Cd3IrO6 in No. 148 / r2SCAN meta-GGA / ρ_calc: 7.78 g/cm3 / formation energy with respect to competing phases: 30 meV/atom / atomization energy per atom: 3.79 eV atom⁻¹
Fe6Be7 in No. 166 / r2SCAN meta-GGA / ρ_calc: 5.44 g/cm3 / formation energy with respect to competing phases: 38 meV/atom / atomization energy per atom: 4.35 eV atom⁻¹ / total density of states (TDOS) at EF: 0.44 per eV per atom
VN in P63/mmc / r2SCAN meta-GGA / ρ_calc: 6.38 g/cm3 / formation energy with respect to competing phases: 101 meV/atom / atomization energy per atom: 5.98 eV atom⁻¹ / total density of states (TDOS) at EF: 0.31 per eV per atom; vs measured: VN (B1 rock-salt, Fm-3m): density = 6.04 g/cm³ (directly measured, not X-ray); VN (Fm-3m): cohesive energy = 293 kcal/mol, or 6.35 eV per atom
SrZnSn5 in No. 36 / r2SCAN meta-GGA / ρ_calc: 5.79 g/cm3 / formation energy with respect to competing phases: 49 meV/atom / atomization energy per atom: 3.02 eV atom⁻¹ / total density of states (TDOS) at EF: 0.06 per eV per atom